Simulation summary

Formula  Symmetry  Case  Method  Surface energy [J m-2]
Cs3K  P63/mmc  (10-13) surface  r²SCAN+rVV10  0.11